crystal; system; theory; remark; ionization potential (IP) [eV]
CdI2; sheet, parallel bilayer, I-on-Cd stacking; revPBE+D3(BJ)+SOC; -; 5.80
Bi2SeTe2; sheet, parallel bilayer, Te-on-Se stacking; HSEsol; doubtful; 6.20
ordered In0.5Ga0.5S; sheet; LDA; doubtful; 6.55
In2S3; sheet, two layers, parallel, S over a deeper S; PBE+D3(BJ); -; 6.69
InTe; sheet, parallel-stacked bilayer, Te on top of Te; PBE+D3(BJ); -; 5.18
SnSe2; sheet, parallel bilayer, Se-on-Sn stacking; rev-vdW-DF2; -; 6.11
PbCl2; sheet, untwisted bilayer, Cl over a subsurface Cl site of the other layer; r2SCAN; -; 7.56
MoSSe; sheet, two stacked monolayers, same orientation, sulfur over hollow sites; PBE+D3(BJ); doubtful; 4.40
ordered In0.5Ga0.5S0.5Se0.5; sheet, two stacked monolayers, same orientation, selenium over hollow sites; RPBE+D3; doubtful; 6.24
PtSSe; sheet, double layer, interlayer rotation 180°, Se–Se eclipsed across the interface; PBE; doubtful; 5.87
PbI2; sheet, bilayer, 180° twist, I above subsurface I; HSEsol; -; 6.94
BiSbSe2Te; sheet, double layer, interlayer rotation 180°, Se–Se eclipsed across the interface; revPBE+D3(BJ); -; 5.26
Bi2Te3; sheet, double layer, interlayer rotation 180°, Te–Te eclipsed across the interface; RPBE+D3; -; 4.33
MoS2; sheet; LDA; -; 6.16
InSe; sheet, 180°-twisted bilayer with Se in the hollow position; PBE+D3; -; 5.60
ordered GaSe0.5S0.5; sheet, bilayer, 180° twist, Se on top of S; LDA; doubtful; 6.07
SnSSe; sheet, parallel-stacked bilayer, S on top of S; optB86b-vdW; doubtful; 5.99
ordered In0.5Ga0.5Se; sheet, parallel bilayer, Se-on-In stacking; LDA; doubtful; 5.96
Ge2SbBiSe5; sheet, bilayer, 180° twist, Se above subsurface Se; r²SCAN+rVV10; doubtful; 5.18
WSSe; sheet, bilayer, 180° twist, S on top of Se; rSCAN; doubtful; 4.60
WSTe; sheet; HSE06; doubtful; 4.68
SnS2; sheet; LDA; -; 6.94
ordered In0.5Ga0.5S0.5Te0.5; sheet, 180°-twisted bilayer with S in the hollow position; PBE+D3(BJ); doubtful; 4.67
BiSbTe3; sheet, parallel bilayer, Te-on-Sb stacking; PBE+D3; doubtful; 4.95
LaLuGeI2; sheet, parallel bilayer, I-on-Lu stacking; HSE06; doubtful: the run may have ended in a false, metastable or unconverged electronic or spin state; 4.67
BiSbSTe2; sheet; PBE+D3(BJ); doubtful; 5.11
BiSbSeTe2; sheet, two layers, turned 180°, Te over Se; PBE+D3(BJ); doubtful; 4.80
WTe2; sheet, 180°-twisted bilayer with Te in the hollow position; TPSS; -; 4.75
NiBr2; sheet, untwisted bilayer, Br over a subsurface Br site of the other layer; PBE; -; 5.89
InS; sheet, 180°-twisted bilayer with S in the hollow position; PBE+D3(BJ); -; 6.09
MgI2; sheet, two layers, parallel, I over I; PBE+D3(BJ); -; 6.32
CdF2; sheet; r²SCAN+rVV10; -; 9.26